HfGeS (space group No. 129) by r2SCAN+rVV10 -> shear modulus 91 GPa, E 224 GPa
rutile TaO2 (space group No. 136) by r²SCAN -> shear modulus 114 GPa, E 301 GPa
Hg2ZnS3 (space group Cmc21) by r²SCAN -> shear modulus 20 GPa, E 55 GPa
CaSnGeO5 (space group No. 2) by r²SCAN -> shear modulus 56 GPa, E 146 GPa
KAlSb4 (space group Pnma) by r2SCAN+rVV10 -> shear modulus 18 GPa, E 44 GPa
Y3As2Te (space group P-3m1) by r2SCAN+rVV10 -> shear modulus 52 GPa, E 127 GPa
Ca2TiWO6 (space group No. 14) by r2SCAN+U+rVV10 -> shear modulus 87 GPa, E 228 GPa
CdZr3N4 (space group No. 139) by r²SCAN -> shear modulus 138 GPa, E 347 GPa